cobalt disilicide (No. 225), germanium substitutional on cobalt (GeCo), Δμ<sub>i</sub> ≤ 0 and vacancy E<sub>f</sub> ≥ 0 as the only bounds on the rich limits, no limits from other compounds
functional: RPBE on r2SCAN geometries
remark: not checked against measurements
solution energy of Ge under Co-rich conditions, relative to bulk Ge: 2.33 eV
solution energy of Ge under Si-rich conditions, relative to bulk Ge: 1.09 eV

fluorine interstitial (F_i) in amorphous Ga-Zn oxide with Ga:Zn = 1:2, fluoride site in the -1 state, F bound to 3 Zn (2.03, 2.04, 2.20 Å), E<sub>F</sub> at the CB edge, vs. ½F<sub>2</sub>
functional: DD-PBE0
remark: a learned potential made the glass; not checked against measurements; one site in one model
E<sub>form</sub>, charge state -1: -4.41 eV

Langmuir–Hinshelwood step cyclo[C(CHCH<sub>2</sub>)CHCHCHCH](a) + O(a) → cyclo[C(CHCH)CHCHCHCH](a) + OH(a) over Ir(111)
functional: harmonic transition-state theory on r2SCAN+rVV10//rev-vdW-DF2
remark: the same calculation in rev-vdW-DF2 missed its lab check on barriers
log₁₀(k<sub>1</sub>/s⁻¹), forward step, per site with θ = 1 for each adsorbed reactant, T = 200 °C: -2.7
log₁₀(k<sub>1</sub>/s⁻¹), forward step, per site with θ = 1 for each adsorbed reactant, T = 300 °C: 0.1
log₁₀(k<sub>1</sub>/s⁻¹), forward step, per site with θ = 1 for each adsorbed reactant, T = 400 °C: 2.0
log10 of the reverse rate coefficient in s⁻¹ per surface site at 300 °C, for unit coverages of the reacting species: 1.7

methylated amorphous SiO<sub>2</sub> with 2.8 × 10¹⁴ Si-CH<sub>3</sub>/cm² and 1.4 × 10¹⁴ OH/cm² (SiOCH model), reaction C4H11O3Si* + H* → C4H10 + H2O3Si* at a full inhibitor layer of butyltrihydroxysilane (bound by Si(nBu)(OH)3 → SiC4H11O3* + H*; 2.8 per nm²), lateral cell area: 1.45 nm²
functional: transition-state theory on HSE06-D3(BJ)//r2SCAN+rVV10
remark: r2SCAN+rVV10 missed its lab check on layers' densities and losses; one patch of a glass that a learned potential made; the slab may have a lower form
Arrhenius activation energy in the forward direction at 250 °C: 2.56 eV
log10 k<sub>fwd</sub> (k<sub>fwd</sub> in s⁻¹) at 250 °C: -11.9
base-10 logarithm of the reverse rate coefficient in s⁻¹ at 250 °C: -21.3

gas-phase reaction Mo(OtBu)6 → Mo(OtBu)5 + OtBu
functional: a collision-limit estimate on ωB97M(2)//PBE0-D3(BJ)
remark: not checked against measurements
log10 k<sub>∞</sub> (s⁻¹), upper bound, 200 °C: -1.9
log10 k<sub>∞</sub> (s⁻¹), upper bound, 300 °C: 2.1
log10 k<sub>∞</sub> (s⁻¹), upper bound, 400 °C: 4.9

C at the coincidence interface of Cu(111) with O-terminated α-quartz SiO2(0001), one solute atom per 0.66 nm², matched at 4:1 surface cells, rotated by 0°, SiO2 strained by 2.8% and 2.8%
functional: PBEsol
remark: the same calculation in r2SCAN missed its lab check; an idealized interface, with no sites tried inside the SiO2; a lower, rearranged form isn't counted; the fracture surfaces are metastable; the conductor would break within itself first; the bare oxygen-rich face may have a lower form
Rice-Wang change in work of separation per solute atom, solute on the Cu fracture surface (negative if embrittling): -0.61 eV

otherwise H-saturated Si(001)(2×1), reaction SiH3* + H* → SiH2* + H2(g) (elimination from an adsorbed fragment; the group's H leaves with the other site's H) at the two atoms of one dimer (Si-SiH3 and Si-H), 2.36 nm² slab cell
functional: RPBE//r2SCAN+rVV10
remark: not checked against measurements
energy barrier: 2.62 eV
ΔE‡_overall, largest rise from any state to a subsequent one, desorption step included: 2.62 eV

low-density amorphous InGaZnO<sub>4</sub> (5.24 g/cm³), O atom (bonded to 2 In and 1 Zn; 3.41 Å from the defect) at an O vacancy holding one H (charge -1; as H on metal; the missing O was bonded to 1 In, 1 Ga and 1 Zn; nearest metals In at 1.5 Å, Ga at 1.7 Å, Zn at 1.9 Å, Zn at 3.4 Å and Zn at 3.4 Å)
functional: r2SCAN
remark: such values missed their lab check; a learned potential made the glass; metals trap two of the electrons, and in HSE06 such forms are almost never as stable as charge +1
¹⁷O quadrupolar coupling constant C_Q: 4.83 MHz
asymmetry η<sub>Q</sub> of the quadrupole coupling tensor: 0.28